crystal & space group & system & theory & remark & electron work function [eV] \\
\hline
(100)-oriented orthorhombic La-Pt-Ni compound La3Pt3Ni surface & Imm2 & 6.0 Å thick & GGA-PBEsol & - & 3.53 \\
(110)-oriented tetragonal Ti-W-Rh compound Ti2WRh surface & P4/mmm & 6.6 Å thick & HSE03 & - & 4.53 \\
monoclinic Zr2SSeTe2 & Pm & isolated sheet, layer count 2 & N12 & doubtful & 4.53 \\
Ca-Pd-In compound Ca2Pd2In3 & - & (110) thin film, thickness t ≈ 8 Å (ordered-cell indices), Sr substitution at the outermost Ca sites & HSE & - & 2.69 \\
(110)-oriented orthorhombic V-Ru-Ga compound V2Ru2Ga surface & Cmcm & 8.9 Å thick & r²SCAN & - & 3.79 \\
V5Cr4Ni & P4/mmm & (101) surface, 8.5 Å film & HSE & - & 3.63 \\
(100)-oriented tetragonal BaGaSbF surface & P4/nmm & 4.8 Å thick & r2SCAN+D3(BJ)-ATM+SOC & - & 3.60 \\
(100)-oriented lutetium cobalt oxide perovskite surface & Pnma & 8.1 Å thick & GGA-PBEsol & - & 4.90 \\
monoclinic PtNi3Si4 (platinum nickel silicide) & P2_1/m & (010) slab, 5.1 Å thick & r2SCAN+rVV10 & - & 4.74 \\
La3RhAl3Ge2 & P-62m & (10-10) surface, 12.5 Å film & GGA-PBEsol & - & 2.71 \\
tetragonal ScNi4As2 (scandium nickel arsenide) & P4_2/mnm & (001) slab, 3.7 Å thick & r²SCAN & - & 4.65 \\
tetragonal VGe2 (vanadium digermanide) & I4/mmm & (100) slab, 9.7 Å thick & optPBE-vdW & - & 4.84 \\